Simulation summary

crystal  system  theory  ¹⁷O isotropic hyperfine coupling constant [MHz]  anisotropic part b of the ¹⁷O hyperfine interaction (A∥ = a_iso + 2b) [MHz]  electric quadrupole interaction constant eQV_zz/h of O-17 [MHz]  asymmetry parameter η  spin density integrated over the atom's Voronoi cell [electrons]  p-projected spin magnetization within the atom's PAW sphere [electrons]
monoclinic HfO2  (Ta_{Hf}–Zr_{Hf}) defect complex, charge -1, spin 1, about C1 symmetry, nucleus: O with 3 Hf at 2.12 to 2.24 Å and 1 Ta at 2.20 Å, 2.2 Å from the atom with the most spin  hybrid DFT (HSE06)  1.04  -2.65  -0.97  0.52  0.071  0.010